## Co$_4$SrGe$_6$, thin film exposing the (001) face, ~8 Å thick, indexed on the ordered crystal's axes, outermost Ge replaced by Si
HSE06 results
calculated VBM–CBM gap: 0.20 eV

## IrV$_2$C (#160), (11-20)-oriented surface, 8.5 Å thin film
HSEsol results
calculated VBM–CBM gap: 0.00 eV

## Bi2Sb4Se9 (P-1)
HSE12 results
calculated VBM–CBM gap: 0.74 eV

## FeNbS$_5$ (#11), 2D sheet, 2-layer stack
HSEsol results
calculated VBM–CBM gap: 0.00 eV

## NiY$_2$Ge$_6$ (#38), (010)-oriented surface, 4.0 Å thin film
r2SCAN+SOC results
calculated VBM–CBM gap: 0.00 eV

## Ag$_2$SiSeTe$_2$ (#36)
HSE06 results
calculated VBM–CBM gap: 1.17 eV

## Ga$_4$N$_3$As (#8), (010)-oriented surface, 6.7 Å thin film
HSE06 results
calculated VBM–CBM gap: 1.95 eV

## MgCa$_4$ (#114), (001)-oriented surface, 7.7 Å thin film
HSE06 results
calculated VBM–CBM gap: 0.00 eV